DFT results

[r2SCAN+D3(BJ)] Hf2Sn3S9Se (Cm), sheet, 2 layers: electron affinity = 5.31 eV
[BEEF-vdW] 4Hb-tantalum(IV) sulfide (P63/mmc, hexagonal), sodium atom occupying a tantalum lattice site (Na_Ta) (site 2 of 2), 1 out of 12: density of states within about 0.4 eV of the Fermi level = 0.519 states/eV per atom